Computed values

Crystal, Symmetry, Method, Remark, Result
NaGaHfBr6, P-31c, r2SCAN+rVV10 shifted to the HSE06 gap, -, zero-frequency electronic refractive index 2.04; high-frequency dielectric constant 4.17; index of refraction n for 589 nm light 2.15; long-wavelength birefringence 0.007; birefringence (λ = 589 nm) 0.014; Abbe number 12
BaCaTe2, No. 141, HSE06 hybrid DFT, -, theoretical minimum direct band gap 2.31 eV; theoretical band-gap energy (incl. SOC) 2.01 eV; theoretical lowest direct energy gap with spin–orbit effects 2.01 eV
BaPt2Ga2, P21/c, r2SCAN meta-GGA, -, shear modulus G 23.3 GPa; Young modulus 63.6 GPa; transverse contraction ratio 0.37; D_calc 9.67 g/cc; bulk modulus 76.0 GPa; universal anisotropy 1.3
Mg3CuGa2, No. 62, r2SCAN meta-GGA, -, Cu–Ga nearest-neighbor distance 2.44 Å; Mg–Cu nearest-neighbor distance 2.72 Å; Mg–Ga nearest-neighbor distance 2.81 Å
Sc4Au3Sn, No. 166, r2SCAN meta-GGA, -, average Sc Bader charge 1.60 e; average Au Bader charge -1.61 e; average Sn Bader charge -1.57 e
NaOsH2Cl8, No. 12, r2SCAN+rVV10, -, ΔE to next VB (same spin) 0.19 eV
La2CS, R-3m, r2SCAN meta-GGA, -, highest zero-field quadrupole resonance frequency of the S nuclei 0.138 MHz
TiP2Se6, R3, r2SCAN + SOC, -, r2SCAN band gap with spin-orbit coupling 1.29 eV
Au4InSnSb2, No. 139, r2SCAN meta-GGA, -, Vzz(Sb) 4.34 ×10²¹ V/m²; Sb-site field-gradient asymmetry parameter 0.00; abs(CQ) for Sb 57.0 MHz; highest zero-field quadrupole resonance frequency of the Sb nuclei 17.1 MHz
ScTiRhPt, F-43m, r2SCAN meta-GGA, elastically unstable, elastic modulus c11 151 GPa; elastic modulus c12 167 GPa; elastic modulus c44 31.0 GPa
MoRu3, No. 25, r2SCAN meta-GGA, -, average Mo Bader charge 0.71 e; average Ru Bader charge -0.24 e
RhSbSe4, No. 12, r2SCAN+rVV10, -, electron effective mass m* (in-plane) 1.7 m₀; electron density-of-states effective mass 3.3 m₀; effective density of states for electrons at T = 300 K 1.5e+20 cm⁻³; energy separation between the two lowest conduction bands 1.06 eV; effective hole mass 0.47 m₀; in-plane effective mass of holes 1.6 m₀
BaMoO3(SeO3), P21/c, r2SCAN + SOC, -, valence-band spin-splitting energy 0.00 meV; valence-band spin-splitting coefficient α 0.00 eV Å; CB spin splitting 0.00 meV; spin-splitting parameter α of the conduction band 0.00 eV Å
Rb4LuSbCl12, No. 123, r2SCAN+rVV10, -, abs(CQ) for Lu 189 MHz; highest zero-field quadrupole resonance frequency of the Lu nuclei 40.5 MHz; Vzz(Sb) -1.65 ×10²¹ V/m²; Sb-site field-gradient asymmetry parameter 0.00; abs(CQ) for Sb 21.7 MHz; highest zero-field quadrupole resonance frequency of the Sb nuclei 6.51 MHz
SrCu2GaAl, Imm2, r2SCAN meta-GGA, -, "ε″ (interband, 0.5 eV) 23; ε″ (interband, 0.75 eV) 39; ε″ (interband, 1 eV) 29; ε″ (interband, 1.25 eV) 25; ε″ (interband, 1.5 eV) 29; ε″ (interband, 2 eV) 22"
TlInGa2F8, No. 164, r2SCAN meta-GGA, -, conduction-band effective mass 0.80 m₀